Y3AsSe6 (space group Cmc21); HSE06 hybrid DFT; calculated band gap 1.63 eV
Ca3SiO4Cl2 (space group P2_1/c); r2SCAN meta-GGA; energy above hull 0.0 meV/atom; cohesive energy 5.65 eV/atom; density 2.73 g/cm³